Calculated properties

crystal; case; method; remark; result
oxygen vacancy with incorporated sulfur near the interface between amorphous SiO2 and the amorphous InGaZnO4 beneath it; in the amorphous InGaZnO4, 1.3 Å away from interface 1; hybrid DFT (HSE06); "one site in one model; a metastable level; the glass itself may hold the carrier; includes a wider rearrangement of the stack; this method missed its lab check"; "Fermi level above the amorphous InGaZnO4 VBM at which charge states +4 and +3 have equal formation energy 2.15 eV; Fermi level above the amorphous InGaZnO4 VBM at which charge states +2 and +1 have equal formation energy 2.52 eV"
defect complex V_O + 2 F near the heterointerface of an amorphous Al2O3 film on amorphous InGaZnO4; in the amorphous InGaZnO4, 0.2 Å away from interface 1; HISS; "one site in one model; the same calculation in HSE06 missed its lab check"; Fermi level above the amorphous InGaZnO4 VBM at which charge states +2 and 0 have equal formation energy 1.90 eV